{"compound": "clean RuAl(110)", "system": "surface Ru atom (bonded to 6 Al and 4 Ru, and to Cl of the adsorbate; level with the adsorbate-free surface's top heavy atom; one of 3 alike) beside reacted SnCl4 (split into Cl2Sn (on Ru) and 2 × Cl (on Al and Ru)), areal coverage of 1.00 per square nanometer", "method": "PBEsol ΔSCF on r2SCAN+rVV10 geometries", "remark": "its lab check passed, but had no case like this; other products may be lower", "Ru 3d5/2 chemical shift referenced to the substrate's own Ru 3d5/2 line [eV]": -0.01}